Computed values

1. (11-20) KIrSe2 surface (No. 166), 11.6 Å thick film: r2SCAN meta-GGA electron affinity 3.14 eV
2. Pd2GeO6, neutral O vacancy (next to 3 Pd) in a sheet, 27-atom cell: HSE06 hybrid DFT (remark: doubtful) electron affinity 6.85 eV
3. Sr2HfTe4 (Pbam), (010) surface, 13.1 Å film: HSE12s electron affinity 3.51 eV
4. (0 1 0) YHOS surface (No. 11), 3.9 Å thick film: DFT (PBEsol) electron affinity 2.19 eV
5. (1 1 0) wolframite-type ScTaO4 surface, 11.0 Å thick film: r2SCAN meta-GGA electron affinity 2.93 eV
6. (0 1 0) ZnTiO3 surface (No. 36), 20.5 Å thick film: mTASK electron affinity 2.58 eV
7. ThTlTe2Br (P21/m), (001) surface, 9.1 Å film: DFT (PBEsol) electron affinity 4.09 eV
8. (10-11) CaTiO3 surface (No. 148), 17.4 Å thick film: r2SCAN meta-GGA electron affinity 1.16 eV
9. (11-20) InAlAs2 surface (No. 156), 4.1 Å thick film: DFT (PBEsol) electron affinity 3.70 eV
10. Mo2S2SeTe (Cm), sheet, 2 layers: HSE06+D3 (remark: doubtful) electron affinity 4.70 eV
11. RbNaS (P4/nmm), (100) surface, 9.3 Å film: SCAN electron affinity 1.27 eV
12. (1 1 0) Zn2OSe surface (No. 122), 3.6 Å thick film: SG4 electron affinity 3.43 eV